According to r²SCAN, thortveitite-type indium disilicate (-2.4% [010] uniaxial strain) has a lowest optical phonon at the zone centre (negative if imaginary) of 110.8 cm⁻¹, a mean electronic relative permittivity of 3.224 and a long-wavelength refractive index (mean over directions) of 1.796.

According to r²SCAN, monoclinic K6Zn3O (C2/m) (in the K6Hg3O lattice) has a lowest optical phonon at the zone centre (negative if imaginary) of 11.53 cm⁻¹.

According to r²SCAN, 2H-YCuO2 (P6_3/mmc) (uniaxial [0001] strain of +1.6%, laterally clamped) has a lowest optical phonon at the zone centre (negative if imaginary) of 44.80 cm⁻¹, a mean electronic relative permittivity of 4.597, a long-wavelength refractive index (mean over directions) of 2.144 and a birefringence (extraordinary less ordinary index) of -0.141.

According to r²SCAN, Ta2Ni4Al3Ga3 (I4/mmm) has a lowest optical phonon at the zone centre (negative if imaginary) of 97.14 cm⁻¹.